{"compound": "Cs2PdH6", "space_group": "Fm-3m", "method": "HSE", "Poisson's ratio (Hill average)": 0.306, "longitudinal speed of sound in a polycrystal [km/s]": 2.401, "transverse speed of sound in a polycrystal [km/s]": 1.269, "elastic Debye temperature [K]": 154.2}
{"compound": "AuNi2IO6", "space_group": "R3, rhombohedral", "system": "same cell size and shape as AgNi2IO6", "method": "PET-OMat-S (machine-learned potential)", "bulk modulus [GPa]": 121}
{"compound": "Pb3Si13", "space_group": "R3m", "system": "-1.5% uniaxial strain along [0001]", "method": "r²SCAN", "mean transverse strain [%]": 0.297}
{"compound": "MgV2P2O10", "space_group": "C2/m, monoclinic", "system": "under uniaxial strain of +1% in the [010] direction", "method": "GGA-PBEsol", "net magnetic moment [μB per atom]": 0.13}
{"compound": "Zr2NiAu", "space_group": "Pmc21", "method": "TASK", "theoretical band gap [eV]": 0.00}
{"compound": "ScAuGa", "space_group": "P-62m, hexagonal", "method": "SevenNet-0 (machine-learned potential)", "bulk modulus [GPa]": 103}
{"compound": "YLu2TaO7", "space_group": "Cmcm, orthorhombic", "system": "+0.75% biaxial strain parallel to (001)", "method": "HSE", "volume [Å³ per atom]": 13.0}
{"compound": "TiMnSe8", "space_group": "P422, tetragonal", "method": "HSE", "theoretical band gap [eV]": 0.00}
{"compound": "CaCu6Ga2", "space_group": "P4/mmm, tetragonal", "method": "r²SCAN", "volume [Å³ per atom]": 14.8}
{"compound": "Pt2S3Te", "space_group": "Pm, monoclinic", "method": "r2SCAN+D3(BJ)", "volume [Å³ per atom]": 20.1}
{"compound": "LaRhPdSbAs", "space_group": "P4/nmm, tetragonal", "system": "(001) in-plane biaxial strain of -4.5%, no out-of-plane cell relaxation", "method": "PET-OMat-S (machine-learned potential)", "energy relative to the unstrained cell [meV/atom]": 69.95, "mean in-plane stress, positive in tension [GPa]": -13.23}
{"compound": "LiVC2O6", "space_group": "R-3, rhombohedral", "method": "HSE", "theoretical band gap [eV]": 3.12}
{"compound": "W2Fe3Si", "space_group": "P63/mmc", "system": "spins up-up-down", "method": "PBEsol+SOC", "net magnetic moment [μB per atom]": 0.15}
{"compound": "Zr2Ir3CuSi4", "space_group": "P-4m2, tetragonal", "method": "r²SCAN", "volume [Å³ per atom]": 15.5}
{"compound": "SiGe4C3", "space_group": "I-42m, tetragonal", "system": "+1.5% biaxial strain parallel to (100)", "method": "rSCAN", "energy relative to the unstrained cell [meV/atom]": 5.273, "mean in-plane stress, positive in tension [GPa]": 4.214}
{"compound": "Au5Ge", "space_group": "R32, rhombohedral", "method": "MACE-MPA-0 (machine-learned potential)", "bulk modulus [GPa]": 117}